Computed values

Zr2Ti3Al (P-62c) / r2SCAN meta-GGA / unscreened Drude plasma energy: 2.11 eV / minimum principal-axis bare plasma energy ħω_p,min: 1.77 eV / first (lowest) plasmon energy: 16.53 eV / fraction of incident sunlight absorbed by an opaque specimen: 42 % / daylight transmission at 10 nm thickness: 17 % / spectral extent of optical hyperbolicity: 0.00 eV
PtZnSn (F-43m, no. 216) / r2SCAN meta-GGA / unscreened Drude plasma energy: 8.10 eV / first (lowest) plasmon energy: 14.66 eV / −Re(ε)/Im(ε) at a wavelength of 633 nm: 3.1 / fraction of incident sunlight absorbed by an opaque specimen: 23 % / daylight transmission at 10 nm thickness: 57 % / mean imaginary part of the interband dielectric function from 800 to 2500 nm: 22
Cu3Ag (C2/m) / r2SCAN meta-GGA / unscreened Drude plasma energy: 8.41 eV / minimum principal-axis bare plasma energy ħω_p,min: 8.14 eV / first (lowest) plasmon energy: 8.95 eV / −Re(ε)/Im(ε) at a wavelength of 633 nm: 1.7 / fraction of incident sunlight absorbed by an opaque specimen: 18 % / daylight transmission at 10 nm thickness: 44 %
CaAg2Ga3 (P6/mmm) / r2SCAN meta-GGA / unscreened Drude plasma energy: 6.33 eV / first (lowest) plasmon energy: 12.21 eV / −Re(ε)/Im(ε) at a wavelength of 633 nm: 0.89 / fraction of incident sunlight absorbed by an opaque specimen: 30 % / daylight transmission at 10 nm thickness: 34 % / spectral extent of optical hyperbolicity: 0.00 eV
LaHg2 (P6/mmm) / r2SCAN meta-GGA / unscreened Drude plasma energy: 4.72 eV / minimum principal-axis bare plasma energy ħω_p,min: 4.04 eV / first (lowest) plasmon energy: 6.77 eV / −Re(ε)/Im(ε) at a wavelength of 633 nm: 0.65 / fraction of incident sunlight absorbed by an opaque specimen: 39 % / daylight transmission at 10 nm thickness: 32 %
Ru5Ir3 (Pmm2, no. 25) / r2SCAN meta-GGA / unscreened Drude plasma energy: 7.45 eV / minimum principal-axis bare plasma energy ħω_p,min: 6.91 eV / fraction of incident sunlight absorbed by an opaque specimen: 28 % / daylight transmission at 10 nm thickness: 7 % / spectral extent of optical hyperbolicity: 0.00 eV / mean imaginary part of the interband dielectric function from 800 to 2500 nm: 54
La2NiRhBi4 (P-4m2, no. 115) / r2SCAN+rVV10 / unscreened Drude plasma energy: 4.18 eV / minimum principal-axis bare plasma energy ħω_p,min: 2.33 eV / first (lowest) plasmon energy: 13.61 eV / −Re(ε)/Im(ε) at a wavelength of 633 nm: 0.24 / fraction of incident sunlight absorbed by an opaque specimen: 41 % / daylight transmission at 10 nm thickness: 39 %
Ni3Be2Si2 (R3m) / r2SCAN meta-GGA / unscreened Drude plasma energy: 5.86 eV / minimum principal-axis bare plasma energy ħω_p,min: 4.86 eV / first (lowest) plasmon energy: 21.03 eV / −Re(ε)/Im(ε) at a wavelength of 633 nm: 0.72 / fraction of incident sunlight absorbed by an opaque specimen: 38 % / daylight transmission at 10 nm thickness: 41 %
Au2GeBi (R3m, no. 160) / r2SCAN meta-GGA / unscreened Drude plasma energy: 6.98 eV / minimum principal-axis bare plasma energy ħω_p,min: 6.85 eV / first (lowest) plasmon energy: 10.73 eV / −Re(ε)/Im(ε) at a wavelength of 633 nm: 0.77 / fraction of incident sunlight absorbed by an opaque specimen: 24 % / daylight transmission at 10 nm thickness: 15 %
TiTa3C4 (Pm-3m, no. 221) / r2SCAN meta-GGA / unscreened Drude plasma energy: 7.29 eV / first (lowest) plasmon energy: 23.75 eV / −Re(ε)/Im(ε) at a wavelength of 633 nm: 0.42 / fraction of incident sunlight absorbed by an opaque specimen: 38 % / daylight transmission at 10 nm thickness: 49 % / mean imaginary part of the interband dielectric function from 800 to 2500 nm: 9.2
Mo3Ni2N (P4_132, no. 213) / r2SCAN meta-GGA / unscreened Drude plasma energy: 1.51 eV / first (lowest) plasmon energy: 15.26 eV / fraction of incident sunlight absorbed by an opaque specimen: 36 % / daylight transmission at 10 nm thickness: 11 % / mean imaginary part of the interband dielectric function from 800 to 2500 nm: 61
Cu2Au6Al (P4_2/mnm, no. 136) / r2SCAN meta-GGA / unscreened Drude plasma energy: 6.77 eV / minimum principal-axis bare plasma energy ħω_p,min: 6.32 eV / −Re(ε)/Im(ε) at a wavelength of 633 nm: 2.2 / fraction of incident sunlight absorbed by an opaque specimen: 22 % / daylight transmission at 10 nm thickness: 45 % / spectral extent of optical hyperbolicity: 0.00 eV